DFT results

crystal & functional & result \\
\hline
CH3C(CH)CH3 adsorbed on Rh(111) & rev-vdW-DF2 & shortest bond from adsorbate C to surface Rh 2.00 Å; shortest bond from adsorbate H to surface Rh 1.87 Å; C-H bond length within the adsorbate 1.18 Å; longest C-C bond length within the adsorbate 1.51 Å \\
CH3N(CH2)CH3 adsorbed on Al/Rh-terminated RhAl(110) & rev-vdW-DF2 & shortest bond from adsorbate C to surface Rh 2.17 Å; shortest bond from adsorbate N to surface Al 2.07 Å; longest C-N bond length within the adsorbate 1.51 Å \\